Computed values

According to r2SCAN+rVV10, tetragonal BaAgAs [I41md] has a per-atom electron population of the occupied As(4p) states of 4.6 and an occupied As 4p band center relative to the valence band maximum of -1.91 eV.

According to r²SCAN, triclinic Pd3Ag5Au2 [P-1] has a per-atom electron population of the occupied Pd(4d) states of 9.5, a normalized first moment of the occupied Pd 4d projected density of states about EF of -2.10 eV, a per-atom electron population of the occupied Ag(4d) states of 9.9, a normalized first moment of the occupied Ag 4d projected density of states about EF of -4.51 eV, a per-atom electron population of the occupied Au(5d) states of 9.8 and a normalized first moment of the occupied Au 5d projected density of states about EF of -4.22 eV.

According to r2SCAN+rVV10, Cs2Li2BaBr6 [C2/m] has a per-atom electron population of the occupied Cs(5p) states of 6.0, an occupied Cs 5p band center relative to the valence band maximum of -6.41 eV, a per-atom electron population of the occupied Ba(5p) states of 6.0, an occupied Ba 5p band center relative to the valence band maximum of -10.86 eV, a per-atom electron population of the occupied Br(4p) states of 5.8 and an occupied Br 4p band center relative to the valence band maximum of -0.77 eV.

According to r²SCAN, orthorhombic Ba2In3Ge [Pmm2] has a per-atom electron population of the occupied Ba(5p) states of 6.0, a normalized first moment of the occupied Ba 5p projected density of states about EF of -14.02 eV, a per-atom electron population of the occupied In(5s) states of 1.2, a normalized first moment of the occupied In 5s projected density of states about EF of -5.85 eV, a per-atom electron population of the occupied In(5p) states of 2.6 and a normalized first moment of the occupied In 5p projected density of states about EF of -2.19 eV.

At the r²SCAN level, ZnIn4Ga [I422] shows a per-atom electron population of the occupied Zn(3d) states of 10, a normalized first moment of the occupied Zn 3d projected density of states about EF of -7.77 eV, a per-atom electron population of the occupied In(5s) states of 1.3, a normalized first moment of the occupied In 5s projected density of states about EF of -4.57 eV, a per-atom electron population of the occupied In(5p) states of 1.8 and a normalized first moment of the occupied In 5p projected density of states about EF of -3.70 eV.

According to r²SCAN, EuBiW2O9 [Pnma] has a per-atom electron population of the occupied Bi(6p) states of 1.3, an occupied Bi 6p band center relative to the valence band maximum of -3.00 eV, a per-atom electron population of the occupied W(5d) states of 3.1, an occupied W 5d band center relative to the valence band maximum of -4.28 eV, a per-atom electron population of the occupied O(2p) states of 4.8 and an occupied O 2p band center relative to the valence band maximum of -2.56 eV.

At the r²SCAN level, orthorhombic Cu2HfGe [Cmcm] shows a per-atom electron population of the occupied Ge(4p) states of 3.5 and a normalized first moment of the occupied Ge 4p projected density of states about EF of -4.04 eV.

At the r²SCAN level, tetragonal ScSnNbO6 [P42nm] shows a per-atom electron population of the occupied Sc(3d) states of 1.1, an occupied Sc 3d band center relative to the valence band maximum of -2.90 eV, a per-atom electron population of the occupied Sn(5s) states of 0.6, an occupied Sn 5s band center relative to the valence band maximum of -6.67 eV, a per-atom electron population of the occupied Sn(5p) states of 0.8 and an occupied Sn 5p band center relative to the valence band maximum of -4.25 eV.

According to r²SCAN, rhombohedral Sc4Pt3Ge [R-3m] has a per-atom electron population of the occupied Ge(4p) states of 3.3 and a normalized first moment of the occupied Ge 4p projected density of states about EF of -3.19 eV.

At the r²SCAN level, ZrTi4Ir5 [P4/mmm] shows a per-atom electron population of the occupied Zr(4d) states of 3.1, a normalized first moment of the occupied Zr 4d projected density of states about EF of -2.50 eV, a per-atom electron population of the occupied Ti(3d) states of 2.8, a normalized first moment of the occupied Ti 3d projected density of states about EF of -3.05 eV, a per-atom electron population of the occupied Ir(5d) states of 8.0 and a normalized first moment of the occupied Ir 5d projected density of states about EF of -3.63 eV.

According to r²SCAN, monoclinic AgAuZn4 [C2/m] has a per-atom electron population of the occupied Ag(4d) states of 9.9, a normalized first moment of the occupied Ag 4d projected density of states about EF of -5.60 eV, a per-atom electron population of the occupied Au(5d) states of 9.8, a normalized first moment of the occupied Au 5d projected density of states about EF of -5.38 eV, a per-atom electron population of the occupied Zn(3d) states of 10 and a normalized first moment of the occupied Zn 3d projected density of states about EF of -7.98 eV.

According to r²SCAN, monoclinic Pd8ZnAs2 [Cm] has a per-atom electron population of the occupied As(4p) states of 3.4 and a normalized first moment of the occupied As 4p projected density of states about EF of -4.92 eV.